Calculated properties

Formula & Symmetry & Method & Result \\
\hline
NbHTeS & R3m & r²SCAN+rVV10 & m$_e$* (∥ ab) 0.63 m_e; c-axis electron effective mass 0.55 m_e \\
Ga4Se3 & Pnnm & r2SCAN meta-GGA & electron effective mass m$_e$* along the a direction 0.18 m_e; c-axis electron effective mass 0.22 m_e; electron m* (∥ b) 0.26 m_e \\